compound	case	theory	remark	result
Br–W pair (neutral atoms, isolated)	lowest electronic state found, relative to the separate atoms	scalar-relativistic Hartree-Fock	not checked against measurements	interaction potential at an internuclear distance of 0.35 Å 8846.4 eV; interaction potential at an internuclear distance of 0.4 Å 6043.3 eV; interaction potential at an internuclear distance of 0.45 Å 4263.9 eV; interaction potential at an internuclear distance of 0.5 Å 3061.3 eV; interaction potential at an internuclear distance of 0.6 Å 1601.2 eV; interaction potential at an internuclear distance of 0.7 Å 894.8 eV
Ar–Cu pair (neutral atoms, isolated)	lowest electronic state found, relative to the separate atoms	scalar-relativistic MP2	not checked against measurements	interaction potential at an internuclear distance of 0.5 Å 1007.3 eV; interaction potential at an internuclear distance of 0.6 Å 544.9 eV; interaction potential at an internuclear distance of 0.7 Å 300.7 eV; interaction potential at an internuclear distance of 0.8 Å 176.0 eV; interaction potential at an internuclear distance of 0.9 Å 108.9 eV; interaction potential at an internuclear distance of 1 Å 69.85 eV
Ne–Zr pair (neutral atoms, isolated)	lowest electronic state found, relative to the separate atoms	scalar-relativistic r2SCAN	not checked against measurements; r2SCAN's free Zr atom has a configuration that isn't the lowest in CCSD(T)	interaction potential at an internuclear distance of 1.4 Å 13.16 eV; interaction potential at an internuclear distance of 1.5 Å 8.741 eV; interaction potential at an internuclear distance of 1.6 Å 5.803 eV; interaction potential at an internuclear distance of 1.8 Å 2.492 eV; interaction potential at an internuclear distance of 2 Å 1.091 eV; interaction potential at an internuclear distance of 2.2 Å 0.454 eV
Fe–Re pair (neutral atoms, isolated)	lowest electronic state found, relative to the separate atoms	scalar-relativistic Hartree-Fock	not checked against measurements	interaction potential at an internuclear distance of 0.7 Å 703.0 eV; interaction potential at an internuclear distance of 0.8 Å 392.7 eV; interaction potential at an internuclear distance of 0.9 Å 227.8 eV
Cs–Tl pair (neutral atoms, isolated)	lowest electronic state found, relative to the separate atoms	scalar-relativistic ωB97M-V	not checked against measurements; lacks spin-orbit coupling, which matters here	interaction potential at an internuclear distance of 1.2 Å 164.1 eV; interaction potential at an internuclear distance of 1.3 Å 110.7 eV; interaction potential at an internuclear distance of 1.4 Å 76.06 eV; interaction potential at an internuclear distance of 1.5 Å 52.99 eV; interaction potential at an internuclear distance of 1.6 Å 37.31 eV; interaction potential at an internuclear distance of 1.8 Å 18.89 eV
an isolated pair of neutral Sb and Pb atoms	lowest electronic state found, relative to the separate atoms	scalar-relativistic ωB97M-V	not checked against measurements; lacks spin-orbit coupling, which matters here	interaction potential at an internuclear distance of 1.2 Å 150.7 eV; interaction potential at an internuclear distance of 1.3 Å 97.77 eV; interaction potential at an internuclear distance of 1.4 Å 63.85 eV; interaction potential at an internuclear distance of 1.5 Å 41.75 eV; interaction potential at an internuclear distance of 1.6 Å 27.11 eV; interaction potential at an internuclear distance of 1.8 Å 10.64 eV
Be–Ne pair (neutral atoms, isolated)	lowest electronic state found, relative to the separate atoms	scalar-relativistic ωB97M-V	not checked against measurements	interaction potential at an internuclear distance of 2 Å 0.566 eV; interaction potential at an internuclear distance of 2.2 Å 0.350 eV; interaction potential at an internuclear distance of 2.4 Å 0.207 eV; interaction potential at an internuclear distance of 2.6 Å 0.117 eV; interaction potential at an internuclear distance of 2.8 Å 0.062 eV; interaction potential at an internuclear distance of 3 Å 0.029 eV
Ar–Kr pair (neutral atoms, isolated)	lowest electronic state found, relative to the separate atoms	scalar-relativistic MP2	the same calculation in r2SCAN missed its lab check on noble gases' repulsion below 80 eV	interaction potential at an internuclear distance of 0.9 Å 200.9 eV; interaction potential at an internuclear distance of 1 Å 137.5 eV; interaction potential at an internuclear distance of 1.1 Å 94.17 eV; interaction potential at an internuclear distance of 1.2 Å 65.66 eV; interaction potential at an internuclear distance of 1.3 Å 47.65 eV; interaction potential at an internuclear distance of 1.4 Å 36.19 eV
Te–Hg pair (neutral atoms, isolated)	lowest electronic state found, relative to the separate atoms	scalar-relativistic Hartree-Fock	not checked against measurements	interaction potential at an internuclear distance of 0.4 Å 8916.0 eV; interaction potential at an internuclear distance of 0.45 Å 6246.1 eV; interaction potential at an internuclear distance of 0.5 Å 4535.9 eV; interaction potential at an internuclear distance of 0.6 Å 2560.2 eV; interaction potential at an internuclear distance of 0.7 Å 1492.1 eV; interaction potential at an internuclear distance of 0.8 Å 900.2 eV
Na–Au pair (neutral atoms, isolated)	lowest electronic state found, relative to the separate atoms	scalar-relativistic PBE0	not checked against measurements	interaction potential at an internuclear distance of 0.6 Å 722.6 eV; interaction potential at an internuclear distance of 0.7 Å 425.6 eV; interaction potential at an internuclear distance of 0.8 Å 260.9 eV; interaction potential at an internuclear distance of 0.9 Å 164.6 eV; interaction potential at an internuclear distance of 1 Å 105.8 eV; interaction potential at an internuclear distance of 1.1 Å 68.44 eV
Mg–Ba pair (neutral atoms, isolated)	lowest electronic state found, relative to the separate atoms	scalar-relativistic ωB97M-V	not checked against measurements	interaction potential at an internuclear distance of 1.8 Å 10.67 eV; interaction potential at an internuclear distance of 2 Å 6.365 eV; interaction potential at an internuclear distance of 2.2 Å 4.065 eV; interaction potential at an internuclear distance of 2.4 Å 2.771 eV; interaction potential at an internuclear distance of 2.6 Å 2.039 eV; interaction potential at an internuclear distance of 2.8 Å 1.424 eV
Ag–Tl pair (neutral atoms, isolated)	lowest electronic state found, relative to the separate atoms	scalar-relativistic ωB97M-V	not checked against measurements; lacks spin-orbit coupling, which matters here	interaction potential at an internuclear distance of 1.2 Å 137.2 eV; interaction potential at an internuclear distance of 1.3 Å 90.53 eV; interaction potential at an internuclear distance of 1.4 Å 59.47 eV; interaction potential at an internuclear distance of 1.5 Å 38.58 eV; interaction potential at an internuclear distance of 1.6 Å 24.90 eV; interaction potential at an internuclear distance of 1.8 Å 9.549 eV
Ni–I pair (neutral atoms, isolated)	lowest electronic state found, relative to the separate atoms	scalar-relativistic ωB97M-V	not checked against measurements	interaction potential at an internuclear distance of 1.3 Å 38.56 eV; interaction potential at an internuclear distance of 1.4 Å 23.83 eV; interaction potential at an internuclear distance of 1.5 Å 14.29 eV; interaction potential at an internuclear distance of 1.6 Å 8.029 eV; interaction potential at an internuclear distance of 1.8 Å 1.186 eV; interaction potential at an internuclear distance of 2 Å -1.810 eV
In–Xe pair (neutral atoms, isolated)	lowest electronic state found, relative to the separate atoms	scalar-relativistic Hartree-Fock	not checked against measurements	interaction potential at an internuclear distance of 0.35 Å 9614.4 eV; interaction potential at an internuclear distance of 0.4 Å 6731.3 eV; interaction potential at an internuclear distance of 0.45 Å 4886.8 eV; interaction potential at an internuclear distance of 0.5 Å 3625.2 eV; interaction potential at an internuclear distance of 0.6 Å 2056.0 eV; interaction potential at an internuclear distance of 0.7 Å 1214.7 eV
Al–Kr pair (neutral atoms, isolated)	lowest electronic state found, relative to the separate atoms	scalar-relativistic r2SCAN	not checked against measurements	interaction potential at an internuclear distance of 3 Å 0.088 eV; interaction potential at an internuclear distance of 3.25 Å 0.018 eV
K–V pair (neutral atoms, isolated)	lowest electronic state found, relative to the separate atoms	scalar-relativistic MP2	not checked against measurements	interaction potential at an internuclear distance of 0.6 Å 529.7 eV; interaction potential at an internuclear distance of 0.7 Å 314.8 eV; interaction potential at an internuclear distance of 0.8 Å 185.1 eV; interaction potential at an internuclear distance of 0.9 Å 116.2 eV; interaction potential at an internuclear distance of 1 Å 78.59 eV; interaction potential at an internuclear distance of 1.1 Å 52.00 eV
P–Rb pair (neutral atoms, isolated)	lowest electronic state found, relative to the separate atoms	scalar-relativistic ωB97M-V	not checked against measurements	interaction potential at an internuclear distance of 1.1 Å 78.94 eV; interaction potential at an internuclear distance of 1.2 Å 52.39 eV; interaction potential at an internuclear distance of 1.3 Å 34.63 eV; interaction potential at an internuclear distance of 1.4 Å 22.89 eV; interaction potential at an internuclear distance of 1.5 Å 15.18 eV; interaction potential at an internuclear distance of 1.6 Å 10.11 eV
an isolated pair of neutral Be and Y atoms	lowest electronic state found, relative to the separate atoms	scalar-relativistic LDA	not checked against measurements	interaction potential at an internuclear distance of 2.4 Å -0.978 eV
He–Mn pair (neutral atoms, isolated)	lowest electronic state found, relative to the separate atoms	scalar-relativistic Hartree-Fock	not checked against measurements	interaction potential at an internuclear distance of 1.2 Å 7.060 eV; interaction potential at an internuclear distance of 1.3 Å 4.976 eV; interaction potential at an internuclear distance of 1.4 Å 3.618 eV; interaction potential at an internuclear distance of 1.5 Å 2.717 eV; interaction potential at an internuclear distance of 1.6 Å 2.103 eV; interaction potential at an internuclear distance of 1.8 Å 1.350 eV
Zr–Xe pair (neutral atoms, isolated)	lowest electronic state found, relative to the separate atoms	scalar-relativistic CCSD(T)	not checked against measurements	interaction potential at an internuclear distance of 1.4 Å 66.42 eV; interaction potential at an internuclear distance of 1.5 Å 46.42 eV; interaction potential at an internuclear distance of 1.6 Å 32.65 eV; interaction potential at an internuclear distance of 1.8 Å 16.36 eV; interaction potential at an internuclear distance of 2 Å 8.055 eV; interaction potential at an internuclear distance of 2.2 Å 3.966 eV
Na–Nb pair (neutral atoms, isolated)	lowest electronic state found, relative to the separate atoms	scalar-relativistic CCSD(T)	not checked against measurements; less sure, as one determinant describes the pair poorly	interaction potential at an internuclear distance of 1.6 Å 7.522 eV; interaction potential at an internuclear distance of 1.8 Å 3.509 eV; interaction potential at an internuclear distance of 2 Å 1.604 eV; interaction potential at an internuclear distance of 2.2 Å 0.309 eV; interaction potential at an internuclear distance of 2.4 Å -0.416 eV; interaction potential at an internuclear distance of 2.6 Å -0.791 eV
an isolated pair of neutral O and Ne atoms	lowest electronic state found, relative to the separate atoms	scalar-relativistic PBE0	not checked against measurements	interaction potential at an internuclear distance of 1.3 Å 4.751 eV; interaction potential at an internuclear distance of 1.4 Å 3.818 eV; interaction potential at an internuclear distance of 1.5 Å 3.062 eV; interaction potential at an internuclear distance of 1.6 Å 1.994 eV; interaction potential at an internuclear distance of 1.8 Å 0.838 eV; interaction potential at an internuclear distance of 2 Å 0.344 eV
an isolated pair of neutral Ar and Tc atoms	lowest electronic state found, relative to the separate atoms	scalar-relativistic Hartree-Fock	not checked against measurements	interaction potential at an internuclear distance of 1.2 Å 57.08 eV; interaction potential at an internuclear distance of 1.3 Å 39.71 eV; interaction potential at an internuclear distance of 1.4 Å 28.08 eV; interaction potential at an internuclear distance of 1.5 Å 20.10 eV; interaction potential at an internuclear distance of 1.6 Å 14.58 eV; interaction potential at an internuclear distance of 1.8 Å 7.479 eV
Ne–Cd pair (neutral atoms, isolated)	lowest electronic state found, relative to the separate atoms	scalar-relativistic PBE0	not checked against measurements	interaction potential at an internuclear distance of 0.5 Å 953.6 eV; interaction potential at an internuclear distance of 0.6 Å 536.7 eV; interaction potential at an internuclear distance of 0.7 Å 320.1 eV; interaction potential at an internuclear distance of 0.8 Å 200.0 eV; interaction potential at an internuclear distance of 0.9 Å 129.6 eV; interaction potential at an internuclear distance of 1 Å 85.67 eV
Li–Au pair (neutral atoms, isolated)	lowest electronic state found, relative to the separate atoms	scalar-relativistic Hartree-Fock	not checked against measurements	interaction potential at an internuclear distance of 0.9 Å 53.30 eV; interaction potential at an internuclear distance of 1 Å 34.34 eV; interaction potential at an internuclear distance of 1.1 Å 22.18 eV; interaction potential at an internuclear distance of 1.2 Å 14.36 eV; interaction potential at an internuclear distance of 1.3 Å 9.253 eV; interaction potential at an internuclear distance of 1.4 Å 5.851 eV
an isolated pair of neutral Sc and Sn atoms	lowest electronic state found, relative to the separate atoms	scalar-relativistic r2SCAN	not checked against measurements	interaction potential at an internuclear distance of 0.25 Å 10768.6 eV; interaction potential at an internuclear distance of 0.3 Å 7031.1 eV; interaction potential at an internuclear distance of 0.35 Å 4737.6 eV; interaction potential at an internuclear distance of 0.4 Å 3323.2 eV; interaction potential at an internuclear distance of 0.45 Å 2409.0 eV; interaction potential at an internuclear distance of 0.5 Å 1798.0 eV
As–Zr pair (neutral atoms, isolated)	lowest electronic state found, relative to the separate atoms	scalar-relativistic r2SCAN	not checked against measurements; r2SCAN's free Zr atom has a configuration that isn't the lowest in CCSD(T)	interaction potential at an internuclear distance of 1 Å 159.4 eV; interaction potential at an internuclear distance of 1.1 Å 104.3 eV; interaction potential at an internuclear distance of 1.2 Å 67.97 eV; interaction potential at an internuclear distance of 1.3 Å 44.28 eV; interaction potential at an internuclear distance of 1.4 Å 28.80 eV; interaction potential at an internuclear distance of 1.5 Å 17.93 eV
He–Os pair (neutral atoms, isolated)	lowest electronic state found, relative to the separate atoms	scalar-relativistic ωB97M-V	not checked against measurements; lacks spin-orbit coupling, which matters here	interaction potential at an internuclear distance of 0.6 Å 141.5 eV; interaction potential at an internuclear distance of 0.7 Å 82.17 eV; interaction potential at an internuclear distance of 0.8 Å 49.03 eV; interaction potential at an internuclear distance of 0.9 Å 29.53 eV; interaction potential at an internuclear distance of 1 Å 17.77 eV; interaction potential at an internuclear distance of 1.1 Å 10.65 eV
an isolated pair of neutral Zn and As atoms	lowest electronic state found, relative to the separate atoms	scalar-relativistic LDA	not checked against measurements	interaction potential at an internuclear distance of 0.25 Å 10073.9 eV; interaction potential at an internuclear distance of 0.3 Å 6646.6 eV; interaction potential at an internuclear distance of 0.35 Å 4389.7 eV; interaction potential at an internuclear distance of 0.4 Å 2996.6 eV; interaction potential at an internuclear distance of 0.45 Å 2132.2 eV; interaction potential at an internuclear distance of 0.5 Å 1557.7 eV
Ni–Lu pair (neutral atoms, isolated)	lowest electronic state found, relative to the separate atoms	scalar-relativistic LDA	not checked against measurements	interaction potential at an internuclear distance of 0.3 Å 10804.1 eV; interaction potential at an internuclear distance of 0.35 Å 7130.5 eV; interaction potential at an internuclear distance of 0.4 Å 4792.0 eV; interaction potential at an internuclear distance of 0.45 Å 3318.6 eV; interaction potential at an internuclear distance of 0.5 Å 2364.6 eV; interaction potential at an internuclear distance of 0.6 Å 1262.4 eV
N–Cu pair (neutral atoms, isolated)	lowest electronic state found, relative to the separate atoms	scalar-relativistic Hartree-Fock	not checked against measurements	interaction potential at an internuclear distance of 0.4 Å 816.8 eV; interaction potential at an internuclear distance of 0.45 Å 570.5 eV; interaction potential at an internuclear distance of 0.5 Å 401.4 eV; interaction potential at an internuclear distance of 0.6 Å 209.3 eV; interaction potential at an internuclear distance of 0.7 Å 117.5 eV; interaction potential at an internuclear distance of 0.8 Å 69.82 eV
an isolated pair of neutral Pd and La atoms	lowest electronic state found, relative to the separate atoms	scalar-relativistic LDA	not checked against measurements	interaction potential at an internuclear distance of 0.35 Å 9380.6 eV; interaction potential at an internuclear distance of 0.4 Å 6518.5 eV; interaction potential at an internuclear distance of 0.45 Å 4692.2 eV; interaction potential at an internuclear distance of 0.5 Å 3450.8 eV; interaction potential at an internuclear distance of 0.6 Å 1916.7 eV; interaction potential at an internuclear distance of 0.7 Å 1105.8 eV